crystal & symmetry & case & theory & ionisation energy [eV] \\
\hline
(100)-oriented orthorhombic CsTlCu$_{2}$Cl$_{4}$ surface & No. 23 & 11.1 Å slab & r2SCAN meta-GGA & 5.31 \\
(010)-oriented monoclinic Zr$_{2}$NiS$_{4}$ surface & No. 8 & 9.1 Å slab & r2SCAN meta-GGA & 4.79 \\
Zr2N2Se & P63/mmc & (10-11) surface, 12.2 Å film & r2SCAN meta-GGA & 5.81 \\
(110)-oriented tetragonal germanium ditelluride surface & No. 122 & 8.2 Å slab & DFT (PBEsol) & 4.32 \\